Calculated properties

| Compound | Space group | Theory | Remark | Result |
|---|---|---|---|---|
| SrCaSn (001) covered by Ta₂Ni (110) | - | r²SCAN+rVV10 with HSE06 band edges | this method failed a lab check: a barrier's change between two metals on one substrate | n-type Schottky barrier 0.370 eV; p-type Schottky barrier 0.249 eV |
| TiO₂ (112) [I4₁/amd]/Al₆Ge₅ (10-11) heterostructure, coincidence cell 2 | - | r²SCAN+rVV10 with HSE06 band edges | - | band offset VBM(TiO₂) − VBM(Al₆Ge₅) -3.05 eV; band offset CBM(TiO₂) − CBM(Al₆Ge₅) -0.263 eV |
| Fm-3m CoSi2(111) on P63/mmc InGaO3(0001) | - | r²SCAN+rVV10 | - | d_min (film–substrate) 1.68 Å; interfacial dipole energy 0.896 eV |
| Ti₂CCl₂/1L WS₂ contact | - | r²SCAN+rVV10 | - | unrelaxed interfacial cleavage energy 0.298 J/m²; interface distance d 3.23 Å; WF of the contact 4.62 eV; ΔE_vac on adding the sheet 0.134 eV |
| intermetallic Rh₃Ir₅ | No. 123 | r²SCAN | - | calculated bandgap 0.00 eV |
| t-HfO₂ (001)/LuN (100) heterostructure | - | r²SCAN+rVV10 with HSE06 band edges | - | band offset VBM(HfO₂) − VBM(LuN) -3.57 eV; band offset CBM(HfO₂) − CBM(LuN) 1.67 eV |
| Cu in Ag at 750 K | - | r²SCAN | - | ΔG_seg (bulk → GB) -0.203 eV; lowest site segregation energy ΔE_seg -0.310 eV; solute-induced volume change ΔV per solute atom -5.38 Å³ |
| GaN channel with an a-Tm₀.₉Ti₀.₁O₁.₅₅ dielectric | - | r²SCAN with hybrid band edges | a learned potential made the glass; 4f levels left out | band offset VBM(GaN) − VBM(Tm₀.₉Ti₀.₁O₁.₅₅) 1.15 eV |
| CF on PdSe2 | - | HSE06 with r²SCAN's spin-orbit shift | - | calculated band gap of PdSe₂ 2.25 eV; calculated band gap of CF 4.91 eV |
| YNiOs | Imma | r²SCAN | - | calculated bandgap 0.00 eV |
| MnTe (10-10) covered by Mo₃B₂ (110) | - | r²SCAN+rVV10 with HSE06 band edges | this method failed a lab check: a barrier's change between two metals on one substrate | n-type Schottky barrier 1.05 eV; p-type Schottky barrier 0.0140 eV |
| interface of SrₓCa₁₋ₓTiO₃ (x = 0.5) with Ba₀.₅Pb₀.₅Zr₀.₂₅Ti₀.₇₅O₃ on SrTiO₃(001) | - | a dielectric-dependent hybrid + spin-orbit coupling | - | band offset VBM(Sr₀.₅Ca₀.₅TiO₃) − VBM(Ba₀.₅Pb₀.₅Zr₀.₂₅Ti₀.₇₅O₃) -0.775 eV; calculated band gap of Sr₀.₅Ca₀.₅TiO₃ 3.64 eV; calculated band gap of Ba₀.₅Pb₀.₅Zr₀.₂₅Ti₀.₇₅O₃ 2.55 eV |
| Mo (110) deposited on TaN-terminated TaN (11−21) (ε-TaN structure) | - | r²SCAN+rVV10 | - | ideal work of separation 3.63 J/m²; work of adhesion Wad (at most 2γ_metal) 3.63 J/m²; contact angle (CA) 85.6 °; interface spacing 2.02 Å |
| Pmmn CuTe(001) on I-42d CaGeN2(001) | - | r²SCAN+rVV10 with HSE06 band edges | this method failed a lab check: a barrier's change between two metals on one substrate | n-type Schottky barrier 2.40 eV; p-type Schottky barrier 1.61 eV |
| intermetallic SrSc₄Pt₅ | No. 166 | r²SCAN+rVV10 | - | net magnetic moment μ 0.00 Bohr magnetons per atom |
| NbC (100) on FePd (001) | - | r²SCAN+rVV10 | - | ideal work of separation 3.47 J/m²; d_min (film–substrate) 2.05 Å; work function difference (NbC minus FePd) -0.668 eV |
| interface of InₓGa₁₋ₓSb (x = 0.4375) with In₀.₃₁₂₅Al₀.₆₈₇₅As₀.₃₁₂₅Sb₀.₆₈₇₅ on In₀.₃₇₅Al₀.₆₂₅Sb(001) | - | HSE06 + spin-orbit coupling | - | band offset CBM(In₀.₃₁₂₅Al₀.₆₈₇₅As₀.₃₁₂₅Sb₀.₆₈₇₅) − CBM(In₀.₄₃₇₅Ga₀.₅₆₂₅Sb) 0.429 eV; band offset VBM(In₀.₄₃₇₅Ga₀.₅₆₂₅Sb) − VBM(In₀.₃₁₂₅Al₀.₆₈₇₅As₀.₃₁₂₅Sb₀.₆₈₇₅) 0.316 eV; calculated band gap of In₀.₄₃₇₅Ga₀.₅₆₂₅Sb 0.227 eV; calculated band gap of In₀.₃₁₂₅Al₀.₆₈₇₅As₀.₃₁₂₅Sb₀.₆₈₇₅ 0.971 eV |
| intermetallic Sc₆Fe₂Pb | No. 71 | r²SCAN | - | bulk modulus B 67 GPa |
| PtSb (10-10) on AgCoO₂ (10-10) | - | r²SCAN+rVV10 | this method failed a lab check: work of separation | ideal work of separation 0.740 J/m² |
| ZnAl₂O₄ (110) on InP (110) | - | r²SCAN+rVV10 | - | ideal work of separation 1.12 J/m²; d_min (film–substrate) 2.15 Å; interfacial dipole energy 0.00126 eV |
| Ti₂InN (0001) on SrCaSn (100) | - | r²SCAN+rVV10 | this method failed a lab check: work of separation | ideal work of separation 1.06 J/m² |
| I4/mmm SrGa4(101) on R-3m RbHoS2(10-14) | - | r²SCAN+rVV10 | - | d_min (film–substrate) 2.37 Å; interfacial dipole energy 1.49 eV |
| Sb (01-12)/1L HfS₂ contact | - | r²SCAN+rVV10 with HSE06 band edges | this method failed a lab check: a barrier's change between two contacts, against spectra | n-type Schottky barrier 0.239 eV; p-type Schottky barrier 1.81 eV |
| 4H-SiC channel with an a-Al₀.₅La₀.₅O₁.₂₉N₀.₁₄ dielectric | - | dielectric-dependent PBE0 | a learned potential made the glass | calculated dielectric film band gap (Eg) 5.16 eV |
| Nb₂O₅ (100) on WSe₂ (0001) | - | r²SCAN+rVV10 | - | ideal work of separation 0.403 J/m²; d_min (film–substrate) 3.06 Å; interfacial dipole energy 0.365 eV |
| NiAs on InP(001) | - | r²SCAN with HSE06 band edges | this method failed a lab check: a barrier's change between two contacts on one III–V crystal; this method failed a lab check: a barrier's change between two nitrides or other such compounds on Si or Ge | n-type Schottky barrier 0.323 eV; p-type Schottky barrier 1.01 eV |
| CoSi₂ (110) on IrO₂ (110) | - | r²SCAN+rVV10 | - | ideal work of separation 3.05 J/m²; d_min (film–substrate) 1.78 Å; work function difference (CoSi₂ minus IrO₂) -0.993 eV |
| Fm-3m PbSe(110) on Fddd Ag2SeO4(011) | - | r²SCAN+rVV10 with HSE06 band edges | - | band offset VBM(PbSe) − VBM(Ag₂SeO₄) 1.61 eV; band offset CBM(PbSe) − CBM(Ag₂SeO₄) -0.115 eV |
| strontium tungsten nitride SrWN₃ | No. 1 | r²SCAN | - | calculated bandgap 1.34 eV |
| Ni₃Sr on a-HfO₂ | - | r²SCAN | a learned potential made the glass; this method failed a lab check: effective work function on HfO₂ | effective work function of the metal on the dielectric 3.37 eV |
| P-3m1 HfSe2(0001) on Ibam SiS2(110), fit 2 | - | r²SCAN+rVV10 with HSE06 band edges | - | band offset VBM(HfSe₂) − VBM(SiS₂) 0.975 eV; band offset CBM(HfSe₂) − CBM(SiS₂) -1.90 eV |
| CoAl₂O₄ (110) on CdZnTe₂ (100) [zincblende (110)] | - | r²SCAN+rVV10 | - | ideal work of separation 0.563 J/m²; d_min (film–substrate) 1.91 Å; interfacial dipole energy -0.560 eV |